DFT results

r²SCAN run on Sn₂BiTaO₆ (Fm3̄m) finished: hole mass (harmonic mean over directions) = 0.327 m_e
GGA-PBEsol run on HfTiIr₂Si₄ (Pm), at p = 4.5 GPa finished: calculated band gap = 0.0 eV